First-principles data

[DFT (r2SCAN)] hexagonal LaRh2Al3 in P6/mmm, #191: ħω_p = 4.31 eV, vF,rms = 4.86 ×10⁵ m/s, resistivity–mean free path product (ρλ) = 14.7 ×10⁻¹⁶ Ω m², ħω_p,min = 3.40 eV, plasma frequency along the direction where it is highest = 5.72 eV, resistivity scaling figure of merit ρλ for the best axis = 9.76 ×10⁻¹⁶ Ω m²